Simulation summary

Crystal; System; Method; Remark; Excess specific resistance relative to the clean boundary [fΩ m²]; Sharvin-corrected specific resistance [fΩ m²]; 1 − T̄ (T̄ = mean electron transmission probability) [%]; G/A (Landauer) [×10¹⁵ S/m²]
Mn substituting for Al at the Σ5 (310)[001] symmetric tilt grain boundary in θ-CuAl2; 2.2 solute atoms per nm²; LDA + Landauer transport; "the same calculation in r2SCAN missed its lab check on pure metals' clean boundaries; may include another fault beside the boundary; what a magnetic solute adds depends strongly on the functional; may not be converged"; 0.22; 0.651; 38.7; 0.5940
Ta at the Σ9 (114)[1-10] symmetric tilt grain boundary in fcc Cu; substituting for Cu, 0.92 solute atoms per nm²; r2SCAN + Landauer transport; "this method missed its lab check on pure metals' clean boundaries; a lower structure may exist; may not be converged"; 0.205; 0.323; 26.8; 0.8291
F at the Σ3 (112)[1-10] symmetric tilt grain boundary in fcc Ir; substituting for Ir, 1.38 solute atoms per nm²; PBEsol + spin-orbit coupling + Landauer transport; "the same calculation in r2SCAN missed its lab check on pure metals' clean boundaries; may not be converged"; 0.056; 0.658; 55.5; 0.8447
hcp Ru (20-21)[1-210] symmetrical tilt grain boundary containing Mg; occupying Ru lattice sites, 4.18 solutes per nm²; r2SCAN + Landauer transport; "this method missed its lab check on pure metals' clean boundaries; may not be converged"; 0.33; 0.796; 54.5; 0.6839
Σ19 (116)[1-10] symmetric tilt bicrystal of bcc W with O at the grain boundary; interstitial impurity, 1.62 impurity atoms per nm²; PBEsol + spin-orbit coupling + Landauer transport; "the same calculation in r2SCAN missed its lab check on pure metals' clean boundaries; the functionals differ widely on the added resistance; may not be converged"; 0.090; 1.51; 55.1; 0.3648
Zn substituting for Al at the Σ5 (310)[001] symmetric tilt grain boundary in L12 Al3Sc; 1.89 solutes per nm² of boundary; LAK + Landauer transport; "the same calculation in r2SCAN missed its lab check on pure metals' clean boundaries; may not be converged"; 0.070; 1.88; 52.0; 0.2768